Formula	Case	Method	net restoring force F acting on the recoiling Si(OH) at 103.29 fs [eV/Å]	net restoring force F acting on the recoiling Si(OH) at 130.29 fs [eV/Å]
Si0.5Ge0.5(100) terminated with OH on the Si and H on the Ge of every mixed Si–Ge dimer, in an alternating arrangement along the row	recoil ejection of Si(OH) from the surface, outward-normal kick to the whole Si(OH) group, 2 Si-Si and 1 Si-Ge bonds to the surface, Si 2.18 Å below the highest atom, 1.22 nm² cell, 0 K, one trajectory, 8.413 eV recoil	r2SCAN molecular dynamics	0.63	0.41